Calculated properties

loss of one H from SiH2OC(CF3)(CHC(CF3)(O))* to form SiHOC(CF3)(CHC(CF3)(O))* and H* on copper (111); optB88-vdW//rev-vdW-DF2 (remark: not checked against measurements); Δ_rE for separately adsorbed species: 0.22 eV
a-Al2O3 on monolayer WSe2, O atom (bonded to 4 Al at 1.86 to 2.27 Å; 6.1 Å into the amorphous Al2O3 from the interface) in a stack; PBEsol ΔSCF on HSE06+D3(BJ) geometries (remark: atoms' shifts narrowly missed their lab check; one small model of the interface); O 1s XPS peak shift towards higher binding energy from the average position inside the amorphous Al2O3: -0.10 eV; O 1s binding energy shift without final-state screening, measured from the average line inside the amorphous Al2O3: 0.11 eV; total minus initial-state O 1s core-level shift (both relative to the mean line inside the amorphous Al2O3): -0.21 eV
a-Al2O3 with 7.2 F/nm², reaction Al* + 3 F* + 2 CH3OH(g) → Al vacancy + AlF(OCH3)2(g) + 2 HF(g) at a top Al atom (originally bonded to 2 O and 2 F), 1.11 nm^2 surface supercell; RPBE//r2SCAN+rVV10 (remark: r2SCAN+rVV10 missed its lab check on which materials etch; one patch of a glass that a learned potential made; the surface is metastable, as it has a lower form); overall ΔE per removed atom: 2.83 eV
amorphous phase of In-Ga-Zn-O with 2:3:1 cation stoichiometry, O atom (bonded to 2 In and 2 Ga at 1.85 to 2.28 Å), quenched, defect-free, sample ID 2; r2SCAN (remark: such values missed their lab check; a learned potential made the glass; the sign means little, as η is near 1); ¹⁷O quadrupole coupling constant (C_Q): 2.31 MHz; asymmetry parameter η of the electric field gradient tensor: 0.99
Gd substituting for Ga at the 180° domain wall on (10-10) in wurtzite GaN, inversion domain boundary of zigzag IDB* type, charge state 0, wall area per defect 99 Å²; r2SCAN on r2SCAN+rVV10 geometries (remark: not checked against measurements); trapping energy of the defect at the domain wall, positive if attractive: 0.112 eV; absolute energy difference between the two domains: 0.000 eV
baddeleyite-type hafnium(IV) oxide, substitutional phosphorus impurity at the oxygen site (PO), Wyckoff 4e, neighbour shell 3 × Hf + 1 × O, d_avg = 2.19 Å; HSE06; nearest-neighbour distance d_NN of P (neighbour: Hf), charge -1: 2.39 angstrom; off-centre displacement of the P atom at charge -1: 0.91 angstrom
5-layer stack of WS2 in AbA CaC AbA CaC AcA stacking, site order: bottom to top, uppercase = anion; HSE06 on r2SCAN+rVV10 geometries (remark: not checked against measurements); ΔV (electrostatic potential averaged over atomic sites, layer 2 − layer 1, counted from the bottom): 54.4 mV; ΔV (electrostatic potential averaged over atomic sites, layer 3 − layer 2, counted from the bottom): -48.7 mV; ΔV (electrostatic potential averaged over atomic sites, layer 4 − layer 3, counted from the bottom): 48.5 mV; ΔV (electrostatic potential averaged over atomic sites, layer 5 − layer 4, counted from the bottom): -6.5 mV
hydrogen-terminated Si(001)-2×1 surface, in-plane strain −1.5% (positive = tensile), reaction C (second layer) + Si (top layer) → C (top layer) + Si (second layer) (direct exchange between the top two layers; the two bonded atoms swap places directly, with no adatom or vacancy to help), periodic surface cell, 2.29 nm²; RPBE//r2SCAN+rVV10 (remark: not checked against measurements; a spin crossing wasn't calculated; a structure isn't fully relaxed; its electronic state is in doubt); E_act: 2.92 eV; activation energy of the reverse reaction: 3.27 eV